DFT results

1. non-crystalline Ga-Zn oxide of metal composition Ga:Zn = 5:1, 102 O atoms, defect-free, quenched sample 8: r²SCAN (remark: such values missed their lab check; a learned potential made the glass) mean abs(C_Q) of O-17 over all sites 4.83 MHz, mean absolute ¹⁷O C_Q of the 84 OM3 sites (M = metal) 5.21 MHz, mean absolute ¹⁷O C_Q of the 16 OM4 sites (M = metal) 2.81 MHz
2. non-crystalline Ga-Zn oxide of metal composition Ga:Zn = 2:1, 96 O atoms, defect-free, quenched sample 5: r²SCAN (remark: such values missed their lab check; a learned potential made the glass) mean abs(C_Q) of O-17 over all sites 4.62 MHz, mean absolute ¹⁷O C_Q of the 76 OM3 sites (M = metal) 5.06 MHz, mean absolute ¹⁷O C_Q of the 20 OM4 sites (M = metal) 2.94 MHz
3. non-crystalline In-Zn oxide of metal composition In:Zn = 2:1, 96 O atoms, defect-free, quenched sample 4: HSE06 on r²SCAN geometries (remark: such values missed their lab check; a learned potential made the glass) mean abs(C_Q) of O-17 over all sites 2.91 MHz, mean absolute ¹⁷O C_Q of the 24 OM3 sites (M = metal) 4.57 MHz, mean absolute ¹⁷O C_Q of the 68 OM4 sites (M = metal) 2.39 MHz, mean absolute ¹⁷O C_Q of the 4 OM5 sites (M = metal) 1.87 MHz